{"compound": "MgAu2Cl4 (magnesium gold chloride)", "space_group": "#10", "method": "r2SCANh", "ΔH_f [eV per atom]": -1.1}
{"compound": "CuNbO3 (copper niobium oxide)", "space_group": "#12", "method": "r2SCAN meta-GGA", "modulus of rigidity [GPa]": 25, "E-modulus [GPa]": 65}
{"compound": "K3MoO5", "space_group": "P3m1", "method": "r2SCAN+U", "bulk modulus [GPa]": 30}
{"compound": "B3As2P", "space_group": "#44", "method": "HSE06 hybrid DFT", "calculated E_g (direct) [eV]": 2.53, "calculated SOC-corrected band gap [eV]": 1.76}
{"compound": "ordered Sn1.5Si0.5O6P", "space_group": "#1", "method": "HSE06 hybrid DFT", "calculated E_g (direct) [eV]": 5.02, "calculated SOC-corrected band gap [eV]": 4.84}
{"compound": "SnScS2Br", "space_group": "#62", "method": "r2SCAN+rVV10", "modulus of rigidity [GPa]": 24, "E-modulus [GPa]": 58}
{"compound": "cuprous telluride", "space_group": "#12", "method": "DFT-LDA", "crystallographic density D_x [g/cc]": 8.03, "formation energy with respect to competing phases [meV atom⁻¹]": 9, "density of states at the Fermi level [per eV per atom]": 0.23, "observed": "Cu2Te (phase not stated): density = 7.27 g/cm³"}
{"compound": "Y3Sb5O12", "space_group": "#99", "method": "r2SCAN meta-GGA", "net magnetization [μB per atom]": 0.0}